Calculated properties

Formula	Symmetry	Case	Method	Remark	Result
amorphous 10:1:1 indium-gallium-zinc oxide	-	In atom (neighbours O at 2.05, 2.07, 2.08 and 2.13 Å; nearest metal In at 3.19 Å; 2.28 Å from the defect) at an O vacancy (charge +2; the missing O was bonded to 4 In; nearest metals In at 2.3 Å, In at 2.5 Å, In at 2.5 Å, In at 3.1 Å and In at 3.6 Å)	r2SCAN meta-GGA	not checked against measurements; a learned potential made the glass; without the cell's charged background, about 0.2 eV higher per unit of positive charge; with the core hole its sign may differ	initial-state In 1s binding-energy shift (relative to its element's mean in the defect-free film) 0.76 eV; initial-state In 1s binding-energy shift (relative to the same atom without the defect) 0.76 eV
sulfur-substituted monoclinic Hf0.5Zr0.5O2, space group P21/c, with S on 1.56% of anion sites	-	fully relaxed, single Hf16Zr16O63S SQS	r2SCAN meta-GGA	not checked against measurements	energy relative to the polar Pca21 phase -56.2 meV per formula unit
interstitial O near the interface of SiO2 on the polar faces of 4H-SiC (model 3)	-	0.1 Å into the 4H-SiC from interface 1, the Si face, (0001), of 4H-SiC against SiO2, bonded to 1 C + 1 Si at charge 0	r2SCAN meta-GGA	one site in one model; shallow levels aren't counted	stable charge across the gap of 4H-SiC 0.00 e
HfZrO4	Pc	complex formed by a W-on-Hf substitution and a C-on-O substitution, polar orthorhombic phase, Hf and Zr in alternate (001) planes, charge +1, spin 1/2, on the O site with 2 Hf and 1 Zr at a mean 2.11 Å, about C1 symmetry, nucleus: W with 1 C at 1.85 Å and 6 O at 1.99 to 2.28 Å, part of the defect, 1.85 Å from the atom with the most spin	HSE06 hybrid DFT	transition-metal guests' couplings missed their lab check; this charge is never the stable one; much of the isotropic part may be the PAW potential's error; the PAW potential made test molecules' isotropic parts too large; the orbital term is left out, and may be large; the isotropic part lacks core polarization; in a test radical the isotropic part was over 25% off the all-electron value	principal ¹⁸³W hyperfine value (smallest in size) -31.2 MHz; principal ¹⁸³W hyperfine value (middle in size) -41.7 MHz; principal ¹⁸³W hyperfine value (largest in size) -64.0 MHz
clean Al(111)	-	ordered monolayer of the alcohol C10H5F17O (R-OH → RO* + ½ H2, R = 1H,1H,2H,2H-perfluorodecyl), coverage 2.42 molecules nm⁻², 1 per surface cell	optB88-vdW on rev-vdW-DF2 geometries	not checked against measurements; a thicker slab binds a little more weakly	reaction energy per molecule (from the uncoated surface and the gas, negative if favourable) -2.36 eV
a Ga dangling bond (backed by three N) with added CH3 near the interface of Si3N4 on the polar faces of GaN	-	0.6 Å into the GaN from interface 1, the Ga face, (0001), of GaN against Si3N4	HISS	one site in one model; the site was built around H, so may be tight; a lower structure may be missing; its depth differs with its charge; not checked against measurements	passivation reaction energy (negative if exothermic) exchanging atoms with graphite and H2 molecules (Fermi level at mid-gap of GaN) 0.39 eV; passivation reaction energy (negative if exothermic) from CH4, releasing 1/2 H2 (Fermi level at mid-gap of GaN) 1.84 eV
FeF3(01-12), fivefold site	-	reaction Fe* + 3 F* + 2 Hhfac(g) → Fe vacancy + FeF(hfac)2(g) + 2 HF(g) at a top Fe atom (originally bonded to 5 F), surface area of 1.33 nm² per cell	ωB97M-V//r²SCAN+rVV10	r2SCAN+rVV10 missed its lab check on which materials etch	overall reaction energy per atom removed 3.66 eV
rutile-structured TiO2 with V-for-Ti substitutions and Ti vacancies (4 and 1, respectively, per 12 f.u.)	-	lowest-energy configuration found, relaxed to zero stress, space group P1, parent rutile axes with a ≤ b	r²SCAN+rVV10	not checked against measurements; another form of the cell is lower in this method; undoped rutile TiO2 comes out much too soft; includes local shifts around the defects	mean polar displacement of Ti along a 0.015 Å; mean polar displacement of Ti along b 0.060 Å; mean polar displacement of Ti along c 0.039 Å